First-principles data

InGaAlP3 in Cm, external pressure of 4 GPa | PBEsol+D3(BJ) (remark: doubtful) | me*: 0.33 m0
Pb2TiSnO6 in Amm2 | LDA+U | me*: 0.48 m0
cubic PbTiO3 | DFT-PBEsol (remark: doubtful) | me*: 0.65 m0
BaSb2Te4, isolated sheet, lattice parameters set to PbSb2Te4 values | DFT-PBEsol | me*: 0.12 m0
HfWO5 in Pmc21 | PBE+U | me*: 2.62 m0
TaNb2AsO10 in Pm | RPBE | me*: 1.15 m0
HfZr3O8 in Pmm2, uniaxial [010] strain of -2.4%, laterally clamped | RPBE | me*: 0.85 m0
SiGe5N8 in Pm | DFT-PBEsol | me*: 0.29 m0
Ga2YN3 in Immm | DFT (r2SCAN) | me*: 0.14 m0
ZnCd2WN4 in Pc, +1.5% biaxial strain in the (001) plane | DFT-PBE | me*: 0.75 m0
Sr2BiNbO6 in I4/m, external pressure of 2.5 GPa | DFT-PBEsol | me*: 0.57 m0
TiO2 in P3221 | GLLB-SC | me*: 1.42 m0; vs experiment: TiO2 (anatase, I41/amd): electron mass = 1 m_e (approximate)